First-principles data

DFT (PBEsol) run on FeNi8Ag2 in C2/m finished: net magnetization = 0.65 Bohr magnetons per atom
HSE06 hybrid DFT run on Tl2RuCl2Br4 in C2/m, ε_biax = -2.25% in the (010) plane finished: net magnetization = 0.22 Bohr magnetons per atom
PBEsol+SOC run on PuCoC2 in Amm2, ε_biax = +0.75% in the (001) plane finished: net magnetization = 1.07 Bohr magnetons per atom
DFT (PBEsol) run on TiMnCrO6 in P312, shear strain of +3.6% between the [0001] and [1-100] directions (remark: not the ground state) finished: net magnetization = 0.56 Bohr magnetons per atom
PBEsol+SOC run on Co3Al2Si in P4/mmm, spins ferromagnetic finished: net magnetization = 0.19 Bohr magnetons per atom
DFT (PBEsol) run on LaMnAl6 in P4/mmm, in the ferromagnetic phase finished: net magnetization = 0.31 Bohr magnetons per atom
HSE06 hybrid DFT run on CrTiN2 in Pm, lattice fixed to that of CrWN2 finished: net magnetization = 0.00 Bohr magnetons per atom
r2SCAN meta-GGA run on MnPt3Ni4 in P4/mmm, +1% biaxial (001) strain at constant perpendicular cell length (remark: not the ground state) finished: net magnetization = 1.06 Bohr magnetons per atom
r2SCAN meta-GGA run on Ruddlesden–Popper Sr3V2O7 in I4/mmm, +1.2% uniaxial strain along [100] finished: net magnetization = 0.17 Bohr magnetons per atom
r2SCAN meta-GGA run on Ba2MnNiAs2N in P1, 120° spin spiral finished: net magnetization = 0.00 Bohr magnetons per atom
DFT (PBEsol) run on PdCoFe4 in P4/mmm finished: net magnetization = 2.11 Bohr magnetons per atom
BEEF-vdW run on CrV2CN2 in Fmmm, +1% biaxial (001) strain at constant perpendicular cell length finished: net magnetization = 0.00 Bohr magnetons per atom
LDA+U run on Cs2FeBrF6 in I4/mmm, ferromagnetic (110) sheets with alternating magnetization finished: net magnetization = 0.00 Bohr magnetons per atom
DFT (PBEsol) run on Fe6Ga2N in P4/mmm, +0.8% biaxial strain in the (001) plane finished: net magnetization = 1.01 Bohr magnetons per atom
DFT-LDA run on V6NiBi2 in P-62m, lattice fixed to that of Ti6NiBi2 finished: net magnetization = 0.00 Bohr magnetons per atom
TASK run on MnCo2Al2Ga2 in P4mm finished: net magnetization = 0.47 Bohr magnetons per atom
r2SCAN meta-GGA run on SrPtNi4 in P-6m2 finished: net magnetization = 0.43 Bohr magnetons per atom
r2SCAN meta-GGA run on CuCrS2 in P6_3/mmc finished: net magnetization = 0.75 Bohr magnetons per atom
PBEsol+SOC run on UCoP2 in P4/nmm finished: net magnetization = 0.30 Bohr magnetons per atom
MS1 run on CrPt2 in I4/mmm finished: net magnetization = 0.00 Bohr magnetons per atom
DFT-LDA run on Ir2CoAl3 in P4/mmm finished: net magnetization = 0.00 Bohr magnetons per atom
r2SCAN meta-GGA run on Pu2O2S in P-3m1, +1.6% axial strain in the [0001] direction finished: net magnetization = 2.00 Bohr magnetons per atom
r²SCAN+rVV10 run on CrP2Se6 in R3, ε_biax = -3% in the (0001) plane finished: net magnetization = 0.23 Bohr magnetons per atom
DFT (PBEsol) run on Pd2MnGa in Fm-3m finished: net magnetization = 1.03 Bohr magnetons per atom
DFT-LDA run on MgMn4S3Se2 in R3m, lattice fixed to that of MgCd4S3Se2 finished: net magnetization = 2.00 Bohr magnetons per atom
DFT (PBEsol) run on SrPb3V2O8 in Amm2, lattice fixed to that of Ba3SrV2O8 finished: net magnetization = 0.13 Bohr magnetons per atom
DFT (PBEsol) run on Mn2Fe3Pt2Pd in Pmm2 (remark: not the ground state; doubtful) finished: net magnetization = 2.07 Bohr magnetons per atom
DFT-LDA run on Mn5FeCo4 in P4/mmm finished: net magnetization = 1.87 Bohr magnetons per atom
DFT (PBEsol) run on CuV2O6 in P-1, -0.8% biaxial strain in the (001) plane finished: net magnetization = 0.11 Bohr magnetons per atom
DFT (PBEsol) run on In2CuMnS4 in Amm2 finished: net magnetization = 0.52 Bohr magnetons per atom
r²SCAN+rVV10 run on MnTaSe3 in P21/m, at 2 GPa finished: net magnetization = 0.00 Bohr magnetons per atom
DFT (PBEsol) run on Pd4Ni4Pt in I4/mmm finished: net magnetization = 0.51 Bohr magnetons per atom